Computed values

Formula & System & Method & Remark & Bond dissociation energy at 0 K [eV] \\
\hline
splitting of a free SnCl$_{3}$(NH$_{2}$) molecule into neutral SnCl$_{2}$(NH$_{2}$) and Cl fragments & - & B2GP-PLYP-D3(BJ)//ωB97X-D3(BJ) & not checked against measurements & 3.53 \\
reaction SnCl$_{2}$(OH$_{2}$)(g) → SnCl$_{2}$(g) + H$_{2}$O(g) & - & CCSD(T)//ωB97X-D3(BJ) & not checked against measurements & 0.62 \\
gas-phase dissociation ZnPh → Zn + Ph & - & CCSD(T)//ωB97X-D3(BJ) & not checked against measurements & 1.20 \\
gas-phase dissociation GeMe3(OSiH3) → GeMe2(OSiH3) + CH3 & - & B2GP-PLYP-D3(BJ)//ωB97X-D3(BJ) & not checked against measurements & 3.40 \\
reaction Ni(C$_{2}$H$_{4}$)(CO)$_{3}$(g) → Ni(C$_{2}$H$_{4}$)(CO)$_{2}$(g) + CO(g) & - & ωB97M-V//ωB97X-D3(BJ) & not checked against measurements & 0.55 \\
the gas-phase dissociation C2F5CN → C2F5 + CN & parent molecule: pentafluoropropionitrile & ωB97M-V//ωB97X-D3(BJ) & not checked against measurements & 4.98 \\
gas-phase dissociation Ru(allyl)I(CO)3 → Ru(allyl)(CO)3 + I & - & r2SCAN-D4//ωB97X-D3(BJ) & not checked against measurements & 2.35 \\
splitting of a free SiClI molecule into neutral SiI and Cl fragments & - & B2GP-PLYP-D3(BJ)//ωB97X-D3(BJ) & not checked against measurements & 4.24 \\
reaction C$_{6}$F$_{12}$O(g) → CF$_{3}$CFC(O)CF$_{2}$CF$_{3}$(g) + CF$_{3}$(g) & parent molecule: perfluoro(2-methyl-3-pentanone) & ωB97M-V//ωB97X-D3(BJ) & not checked against measurements & 3.43 \\
splitting of a free SiFClI molecule into neutral SiFCl and I fragments & - & ωB97M-V//ωB97X-D3(BJ) & not checked against measurements & 1.06 \\
splitting of a free RuBr$_{2}$(CO) molecule into neutral RuBr(CO) and Br fragments & - & PBE0-D3(BJ)//ωB97X-D3(BJ) & not checked against measurements; a ground state's spin is unsure & 2.97 \\
splitting of a free BaF$_{2}$ molecule into neutral BaF and F fragments & - & ωB97M-V//ωB97X-D3(BJ) & not checked against measurements & 6.11 \\
gas-phase dissociation InMe2(nPr) → InMe2 + nPr & - & B2GP-PLYP-D3(BJ)//ωB97X-D3(BJ) & not checked against measurements & 2.49 \\
reaction InH$_{3}$(OH$_{2}$)(g) → InH$_{3}$(g) + H$_{2}$O(g) & - & CCSD(T)//ωB97X-D3(BJ) & not checked against measurements & 0.43 \\
gas-phase dissociation AlMe3(thf) → AlMe2(thf) + CH3 & thf: tetrahydrofuran & B2GP-PLYP-D3(BJ)//ωB97X-D3(BJ) & not checked against measurements & 3.62 \\
the gas-phase dissociation GaHF → GaF + H & - & CCSD(T)//ωB97X-D3(BJ) & not checked against measurements & 0.81 \\
gas-phase dissociation SiMe2(OSiMe3) → SiMe(OSiMe3) + CH3 & - & PBE0-D3(BJ)//ωB97X-D3(BJ) & not checked against measurements & 2.45 \\
gas-phase dissociation Mg(NHMe)2 → Mg(NHMe) + NHMe & - & CCSD(T)//ωB97X-D3(BJ) & not checked against measurements & 3.24 \\
gas-phase dissociation ZnMe(vinyl) → Zn(vinyl) + CH3 & - & CCSD(T)//ωB97X-D3(BJ) & not checked against measurements & 3.26 \\
splitting of a free CHClI molecule into neutral CClI and H fragments & - & PBE0-D3(BJ)//ωB97X-D3(BJ) & not checked against measurements & 3.87 \\
the gas-phase dissociation CF3CH=CF2 → CF2CHCF2 + F & parent molecule: 1,1,3,3,3-pentafluoropropene & CCSD(T)//ωB97X-D3(BJ) & not checked against measurements & 5.10 \\
gas-phase dissociation SiMe3(NC4H8) → SiMe2(NC4H8) + CH3 & ligand: pyrrolidino & ωB97M-V//ωB97X-D3(BJ) & not checked against measurements & 3.95 \\
the gas-phase dissociation AsOBr2 → AsOBr + Br & - & CCSD(T)//ωB97X-D3(BJ) & not checked against measurements & 0.69 \\
the gas-phase dissociation NbOCl → NbCl + O & - & CCSD(T)//ωB97X-D3(BJ) & not checked against measurements; some of this molecule's thresholds have a large triples correction & 7.67 \\
gas-phase dissociation SnCl4(OMe2) → SnCl3(OMe2) + Cl & - & B2GP-PLYP-D3(BJ)//ωB97X-D3(BJ) & not checked against measurements & 3.40 \\
the gas-phase dissociation WF6(SMe2) → WF5(SMe2) + F & - & B2GP-PLYP-D3(BJ)//ωB97X-D3(BJ) & not checked against measurements & 3.87 \\
the gas-phase dissociation Mo(OMe) → Mo + OCH3 & - & PBE0-D3(BJ)//ωB97X-D3(BJ) & not checked against measurements & 2.87 \\
splitting of a free IrOF$_{3}$ molecule into neutral IrF$_{3}$ and O fragments & - & PBE0-D3(BJ)//ωB97X-D3(BJ) & not checked against measurements & 3.86 \\
homolytic cleavage of the Nb–Br bond in gaseous NbBr & - & r2SCAN-D4//ωB97X-D3(BJ) & not checked against measurements; includes a large, rough spin-orbit shift & 3.91 \\
gas-phase dissociation AlH(OEt) → AlH + OEt & - & PBE0-D3(BJ)//ωB97X-D3(BJ) & not checked against measurements; a structure keeps a stray imaginary mode & 3.36 \\
splitting of a free AlClBr molecule into neutral AlBr and Cl fragments & - & r2SCAN-D4//ωB97X-D3(BJ) & not checked against measurements & 3.35 \\
splitting of a free CoS$_{2}$ molecule into neutral CoS and S fragments & - & CCSD(T)//ωB97X-D3(BJ) & not checked against measurements; a ground state's spin is unsure & 2.45 \\